DFT results

PBEsol on HSE06 geometries run on diamond-cubic germanium, sulfur at a substitutional site next to aluminum at a substitutional site, at the measured lattice, charge 0, spin 1/2, about C3v symmetry, nucleus: S with 1 Al at 2.41 Å and 3 Ge at 2.51 to 2.52 Å, part of the defect, 2.51 Å from the atom with the most spin (remark: the cell is far too small for this state; sensitive to the k-mesh; the isotropic part lacks core polarization) finished: isotropic ³³S hyperfine coupling a = 168 MHz, axial ³³S hyperfine coupling b (A∥ = a + 2b) = 2.26 MHz
hybrid DFT (HSE06) run on C (Fd-3m), S on C's site next to interstitial H, charge 0, spin 1/2, about Cs symmetry, nucleus: S with 1 H at 1.28 Å and 4 C at 1.71 to 1.78 Å, part of the defect and with the most spin (remark: the isotropic part lacks core polarization) finished: isotropic ³³S hyperfine coupling a = 92.3 MHz, axial ³³S hyperfine coupling b (A∥ = a + 2b) = 26.1 MHz